Simulation summary

trigonal Hf2 N3 Ti1 (P3̄m1), cell parameters taken from Hf₂TiC₃; PBEsol; ρλ product along [001]: 9.447 10⁻¹⁶ Ω m²
W2Ta (P-3m1); PBEsol; ρλ product along [001]: 8.394 10⁻¹⁶ Ω m²